[PBEsol+SOC] cubic InNi₂ [Fd3̄m, No. 227]: electronic density of states near the Fermi level (within about 0.2 eV) = 1.300 states/eV per atom
[DFT (PBEsol)] tetragonal In₂PtSc₃ [P4/mmm, No. 123] (remark: doubtful): electronic density of states near the Fermi level (within about 0.2 eV) = 0.630 states/eV per atom
[optB88-vdW] hexagonal GaInCu₂Ti₂ [P6̄m2, No. 187], in the unit cell of Ti₂Pd₂InGa: electronic density of states near the Fermi level (within about 0.2 eV) = 0.884 states/eV per atom
[GAM] tetragonal ordered SrGa₁.₅Al₂.₅ [P4̄m2, No. 115]: electronic density of states near the Fermi level (within about 0.2 eV) = 0.395 states/eV per atom
[rMGGAC] orthorhombic Ni₂Nb [Cmcm, No. 63] (remark: doubtful: the run may have ended in a false, metastable or unconverged electronic or spin state): electronic density of states near the Fermi level (within about 0.2 eV) = 0.598 states/eV per atom
[r2SCAN meta-GGA] VAgGa [P4/nmm]: electronic density of states near the Fermi level (within about 0.2 eV) = 0.455 states/eV per atom, orientationally averaged unscreened plasma frequency = 4.485 eV, intraband plasma frequency ωp (E ∥ ab) = 5.358 eV, intraband plasma frequency ωp (E ∥ c) = 1.712 eV, product of resistivity and electron mean free path, averaged over directions = 13.88 10⁻¹⁶ Ω m², in-plane ρλ product = 9.766 10⁻¹⁶ Ω m²
[DFT-LDA] tetragonal ZnAgIn₂Ba [I4mm, No. 107], in the unit cell of BaMg₂AgZn: electronic density of states near the Fermi level (within about 0.2 eV) = 0.533 states/eV per atom
[HSE06 hybrid DFT] trigonal SnHfS₂Te₂ [P3m1, No. 156]: electronic density of states near the Fermi level (within about 0.2 eV) = 0.133 states/eV per atom